Crystal & Space group & Case & Functional & Remark & Result & experimental value \\
\hline
SnGaBiTe & R3m, rhombohedral & neutral Ga-on-Bi antisite, 28 atoms/cell & HSE06+D3(BJ) & - & density of states N(E) averaged over approximately E$_F$ ± 0.4 eV 0.048 states/eV per atom & - \\
MnCu$_4$Si$_2$S$_7$ & P1, triclinic & neutral S vacancy (site 4 of 4), 28 atoms/cell & AM05 & - & total spin magnetic moment of the cell 9.998 Bohr magnetons; maximum atom-resolved spin moment 4.202 Bohr magnetons & - \\
C6NH6Br3 & P21/m & neutral H vacancy (site 3 of 5), 32-atom cell & PBEsol+D3(BJ) & - & total spin magnetic moment of the cell 1 Bohr magnetons; maximum atom-resolved spin moment 0.819 Bohr magnetons & - \\
Ba2MgAg7 & P-4m2 & neutral Mg-on-Ag antisite (site 5 of 5), 30-atom cell, from the pure elements & MACE-MPA-0 (machine-learned potential) & - & E$_{form}$ 0.24 eV & - \\
Al$_4$CuNi$_2$(11$\bar{2}$0) surface & R$\bar{3}$m, rhombohedral & 4.1-Å-thick slab & HSE06 hybrid DFT & - & calculated band gap E$_g$ 0.00 eV & - \\
GeBi$_2$S$_2$Te$_2$ & R3m, rhombohedral & Cd incorporated on the Bi sublattice (site 1 of 2), 1 of 8 replaced & HSE06 hybrid DFT & - & calculated maximum gap around the Fermi energy 0.851 eV; calculated HOMO-LUMO gap 0.000 eV & - \\
Zn3In2Ge3N8 & Pm & - & DFT (PBEsol) & - & calculated HOMO-LUMO gap 0.088 eV & - \\
NbTi$_2$HfN$_4$ & Cmmm, orthorhombic & B incorporated on the N sublattice (next to 2 Hf, 2 Nb and 2 Ti), 1 of 16 replaced & r2SCAN+SOC & - & density of states N(E) averaged over approximately E$_F$ ± 0.4 eV 0.391 states/eV per atom & - \\
NiSe$_2$ & P$\bar{3}$m1, trigonal & isolated sheet, 2 layers thick & r2SCAN meta-GGA & - & density of states N(E) averaged over approximately E$_F$ ± 0.2 eV 0.436 states/eV per atom & - \\
Ag$_4$CaP$_2$ & P4$_2$/mnm, tetragonal & - & r2SCAN meta-GGA & - & formation energy from the elements -0.34 eV atom⁻¹ & - \\
GaNiLa$_2$Si$_2$(1 0 0) surface & Imm2, orthorhombic & 4.1-Å-thick slab & HSE06 hybrid DFT & - & WF 2.61 eV & - \\
D019 InTi$_3$ & - & Si incorporated on the In sublattice, 1 of 6 replaced & OFR2 & - & density of states N(E) averaged over approximately E$_F$ ± 0.4 eV 1.097 states/eV per atom & - \\
PbLiBr$_3$ & P2$_1$/m, monoclinic & Ga incorporated on the Pb sublattice, 1 of 6 replaced & HSE06 hybrid DFT & - & length of lattice vector a 7.377 Å; unit-cell parameter b 4.392 Å; unit-cell parameter c 10.31 Å; mean dopant–neighbour distance over the 6 closest atoms 2.836 Å; volumetric strain based on volume per atom -1.510 % & - \\
Cu3Au-type Pt$_3$Ti & - & Li incorporated on the Ti sublattice, 1 of 8 replaced & HSE06 hybrid DFT & doubtful & ΔE$_{sub}$ 0.93 eV & - \\
anti-CdI2-type Ti$_2$O & P$\bar{3}$m1, trigonal & N incorporated on the O sublattice, doped with 11.1% nitrogen & GFN1-xTB (tight binding) & - & density of states N(E) averaged over approximately E$_F$ ± 0.4 eV 2.594 states/eV per atom & - \\
Pt$_3$Si & Pnma, orthorhombic & - & DFT (PBEsol) & - & formation energy from the elements -0.54 eV atom⁻¹ & Pt3Si (phase not stated): formation enthalpy = -211 kJ/mol (298 K) \\